DFT results

Sc-Rh-Zn compound ScRhZn4 [F-43m, cubic], ε_[001] = -1.2%, uniaxial
functional: r2SCAN meta-GGA
remark: without LO-TO splitting
maximum zone-center phonon frequency (no LO-TO splitting): 346 cm-1

cesium potassium tungsten fluoride Cs2KWF6 [Fm-3m, cubic]
functional: r2SCAN meta-GGA
remark: without LO-TO splitting
maximum zone-center phonon frequency (no LO-TO splitting): 536 cm-1

HfMnCoRh [F-43m]
functional: r2SCAN meta-GGA
remark: without LO-TO splitting
maximum zone-center phonon frequency (no LO-TO splitting): 210 cm-1

Bi2O2S [Pnnm], -0.5% uniaxial strain along [001]
functional: HSE06 hybrid DFT
remark: without LO-TO splitting
maximum zone-center phonon frequency (no LO-TO splitting): 566 cm-1

CdZn3Se2Te2 [R3m, rhombohedral], ε_[11-20] = +0.75%, uniaxial
functional: PET-OMat-S (machine-learned potential)
remark: without LO-TO splitting
maximum zone-center phonon frequency (no LO-TO splitting): 211 cm-1

rubidium sodium phosphide RbNa2P [Pmmn, orthorhombic], same cell size and shape as CsNa2P
functional: HSE06 hybrid DFT
remark: without LO-TO splitting
maximum zone-center phonon frequency (no LO-TO splitting): 221 cm-1

Li2SiS3 [Cmc21], at 2 GPa
functional: r2SCAN+D3(BJ)
remark: without LO-TO splitting
maximum zone-center phonon frequency (no LO-TO splitting): 612 cm-1

Y-Pd-Ga compound Y2PdGa [P4/mmm, tetragonal]
functional: DFT (PBEsol)
remark: without LO-TO splitting
maximum zone-center phonon frequency (no LO-TO splitting): 178 cm-1

InAl3PSb3 [R3m]
functional: PET-OMAD-S+D3(BJ) (machine-learned potential)
remark: without LO-TO splitting
maximum zone-center phonon frequency (no LO-TO splitting): 426 cm-1

Pb3GeO8 [R-3, rhombohedral]
functional: DFT (PBEsol)
remark: without LO-TO splitting
maximum zone-center phonon frequency (no LO-TO splitting): 622 cm-1

niobium chromium carbide Nb3CrC4 [Pm-3m, cubic], under biaxial strain of +2% in the (001) plane, other dimensions fixed
functional: HSE06 hybrid DFT
remark: without LO-TO splitting
maximum zone-center phonon frequency (no LO-TO splitting): 622 cm-1

NbMoNiAl [F-43m]
functional: SOGGA11
remark: without LO-TO splitting
maximum zone-center phonon frequency (no LO-TO splitting): 270 cm-1

1T-TaSe2 [P-3m1], +2% uniaxial strain along [1-100], other dimensions held
functional: rVV10
remark: without LO-TO splitting
maximum zone-center phonon frequency (no LO-TO splitting): 245 cm-1

Zn7S2Te5 [R3m, rhombohedral]
functional: Stillinger-Weber (force field)
remark: without LO-TO splitting
maximum zone-center phonon frequency (no LO-TO splitting): 406 cm-1

Li2TlPO4 [I-42m, tetragonal]
functional: HSE06 hybrid DFT
remark: without LO-TO splitting
maximum zone-center phonon frequency (no LO-TO splitting): 1000 cm-1

Sc-Co-Ga compound Sc2Co3Ga [R-3m, rhombohedral]
functional: CHGNet 0.3.0 (machine-learned potential)
remark: without LO-TO splitting
maximum zone-center phonon frequency (no LO-TO splitting): 269 cm-1

rubidium iridium selenide RbIrSe2 [R-3m, rhombohedral]
functional: r2SCAN meta-GGA
remark: without LO-TO splitting
maximum zone-center phonon frequency (no LO-TO splitting): 214 cm-1

Ni2Ga2Sn [P-3m1], -4.5% biaxial strain in the (0001) plane
functional: HSE06 hybrid DFT
remark: without LO-TO splitting
maximum zone-center phonon frequency (no LO-TO splitting): 258 cm-1

GaNbO4 [C2/m], +1.5% biaxial strain in the (001) plane
functional: DFT (PBEsol)
remark: without LO-TO splitting
maximum zone-center phonon frequency (no LO-TO splitting): 901 cm-1

Mo-Pt compound MoPt3 [Pmmm, orthorhombic]
functional: EAM (force field)
remark: without LO-TO splitting
maximum zone-center phonon frequency (no LO-TO splitting): 180 cm-1

hafnium vanadium silicide HfV2Si6 [C222, orthorhombic]
functional: PET-OMat-S (machine-learned potential)
remark: without LO-TO splitting
maximum zone-center phonon frequency (no LO-TO splitting): 415 cm-1

Ta5V [P4/mmm]
functional: r2SCAN meta-GGA
remark: without LO-TO splitting
maximum zone-center phonon frequency (no LO-TO splitting): 210 cm-1

Ni2In-type Fe2Ge
functional: HSE12
remark: doubtful; without LO-TO splitting
maximum zone-center phonon frequency (no LO-TO splitting): 274 cm-1

CuAl3As2Te2 [P-4m2, tetragonal]
functional: SevenNet-l3i5 (machine-learned potential)
remark: without LO-TO splitting
maximum zone-center phonon frequency (no LO-TO splitting): 351 cm-1